Computed values

AgTiZn (P-6m2, hexagonal); HSE06; lowest optical-branch frequency at the BZ center (negative for an imaginary mode) 44.67 cm⁻¹
Ga3InP4 (P3m1, trigonal), (10-10) in-plane biaxial strain of -3.6%, no out-of-plane cell relaxation; r2SCAN0; theoretical direct band gap 2.413 eV; E_strain 40.84 meV atom⁻¹; average of the two in-plane principal stresses (tension taken as positive) -9.185 GPa
half-Heusler AsLiZn (F-43m, cubic), under uniaxial strain of +2% in the [110] direction; SCAN+rVV10; theoretical direct band gap 1.021 eV; vs lab value: unstrained AsLiZn (F-43m): band gap = 1.51 eV
D022 VNi3 (I4/mmm); PBEsol+DMFT; largest lasting magnetic moment of any d shell in the paramagnetic regime 0.257 μB; max. d-shell μ_inst 1.909 μB; ratio of the quasiparticle effective mass to the band mass 1.414
RbNaTeBr6 (P312); rSCAN; theoretical direct band gap 2.910 eV
In7P2As2Sb3 (I-4m2); PBEsol; V/N 30.0 Å^3/atom
CTa (P-62m, hexagonal), using the TaN cell parameters; r2SCAN+D3(BJ); electronic DOS in a window of about ±0.2 eV centered on the Fermi energy 0.588 states/eV per atom
Ga5In3S3Se5 (P3m1, trigonal), (0001) in-plane biaxial strain of +1.5%, no out-of-plane cell relaxation; rVV10; E_strain 3.626 meV atom⁻¹; average of the two in-plane principal stresses (tension taken as positive) 1.424 GPa